Zn monomer on the bare TiN(111) surface with Ti termination, unreacted with the surface / GGA-PBEsol (remark: the same calculation in r2SCAN+rVV10 missed its lab check; the slab's magnetism may be an artefact) / adatom binding energy Eb, free-atom reference (positive = bound) 1.88 eV
single Rh adatom on α-cristobalite SiO2(101) with 2.4 OSiMe3 and 2.4 OH per nm², unreacted with the surface / rev-vdW-DF2 (remark: the same calculation in r2SCAN+rVV10 missed its lab check; an atom lies within the surface; rests on an intact structure that is metastable against reacting with the surface) / adatom binding energy Eb, free-atom reference (positive = bound) 1.90 eV